Computed values

A surface Pt atom (bonded to H and 9 Pt; level with the adsorbate-free surface's top heavy atom; one of 3 alike) beside reacted SiHCl3 (split into Cl3Si (on Pt) and H (on Pt)) on clean Pt(111) (adsorbed at a surface density of 0.94 × 10¹⁴ per cm²) was studied in r2SCAN on r2SCAN+rVV10 geometries (remark: other products may be lower), where its ground-state partial charge on Pt from Bader analysis equals -0.01 e and its Q_Bader of Pt (final state, incl. core-hole charge) equals 0.05 e.
Within r²SCAN, a Pt_Al center in RhAl in Pm-3m is found to have a net Bader charge of platinum of -0.80 e, a magnetic moment on the Pt atom of 0 μ_B, a relaxation volume of 4.4 Å³, a closest Pt-Rh contact of 2.67 Å and a closest Pt-Al contact of 2.92 Å.
Pt diffusion via vacancies in NbC in Fm-3m (on the C sublattice, in a pair with one C vacancy) was studied in r²SCAN, where its q_Bader(Pt) at the transition state equals -1.09 e, its transition-state platinum magnetic moment equals 0 μ_B, its defect relaxation volume in the saddle-point configuration equals 19.5 Å³, its minimum Pt-C distance at the transition state equals 2.06 Å and its minimum Pt-Nb distance at the transition state equals 2.47 Å.
Within r²SCAN, a Pt_B center in HfB2 in P6/mmm is found to have a net Bader charge of platinum of -1.86 e, a magnetic moment on the Pt atom of 0 μ_B, a relaxation volume of 18.4 Å³, a closest Pt-B contact of 2.03 Å and a closest Pt-Hf contact of 2.62 Å.
A Pt_Al center in ScAl in Pm-3m was studied in r²SCAN, where its net Bader charge of platinum equals -2.45 e, its magnetic moment on the Pt atom equals 0 μ_B, its relaxation volume equals -2.5 Å³, its closest Pt-Sc contact equals 2.87 Å and its closest Pt-Al contact equals 3.39 Å.